Computed values

When Tl2BiSbTe4 [P2/m] is calculated with HSE06, the calculated min. direct gap is 0.46 eV.
When the (20-1) face of Ti2PbO6 [C2/m] is calculated with r2SCAN, the surface energy is 0.94 J/m2.
When the (310) surface of InSn4Bi [C2/m] is calculated with r2SCAN, the surface energy is 0.16 J/m2.
We ran r2SCAN, against HSE06's band edges on the Na interstitial in alpha-quartz silicon dioxide [P3_221] and found that its donor ionisation energy (E_C − E_D) is 1.25 eV and its depth ΔE of the deepest defect level from the closer of E_c and E_v is 1.25 eV.
We ran r2SCAN on the (001) face of Pd4SiAs [Pnma] and found that its surface energy is 1.04 J/m2.
When σ-Ni2P2O7 [P21/c] is calculated with r2SCAN+U, the K_0 is 137 GPa.
When Sn3S4 [C2/m] is calculated with r2SCAN+rVV10, the surface sulfur vacancy formation energy is 0.96 eV.
When the (1-10) face of Sn7Be8TiAs12P4 [P1] is calculated with r2SCAN (remark: may be polar), the surface energy is 0.93 J/m2.
When a neutral Nb-site vacancy in Nb3InO9 [Cc] is calculated with r2SCAN, the change in total supercell magnetisation on introducing a vacancy is 1 μ_B.
When the (001) surface of KAlSb4 [Pnma] is calculated with r2SCAN+rVV10 (remark: may be polar), the surface energy is 0.57 J/m2.
We ran r2SCAN+U on the (-111) face of W2NiLi2O8 [P-1] and found that its adsorption energy for H2O bound to a cationic metal or metalloid centre is -0.94 eV, its adsorption energy for NH3 bound to a cationic metal or metalloid centre is -0.89 eV and its adsorption energy difference (H2O minus NH3) at a metal or metalloid cation site is -0.05 eV.
We ran r2SCAN on a neutral N-site vacancy in InCo7N2 [Fm-3m] and found that its change in total supercell magnetisation on introducing a vacancy is -0.17 μ_B.